{"compound": "clean anatase TiO2(101) surface", "system": "surface Ti atom (bonded to 5 O, and to F of the adsorbate; 0.8 Å below the adsorbate-free surface's top heavy atom) beside intact adsorbed CHF3, adsorbed at a surface density of 0.86 × 10¹⁴ per cm²", "method": "PBEsol ΔSCF on r2SCAN+rVV10 geometries", "remark": "its lab check passed, but had no case like this; less sure for a transition metal in a compound", "core-level Ti 2p3/2 binding-energy shift (relative to the substrate's own line) [eV]": -0.02}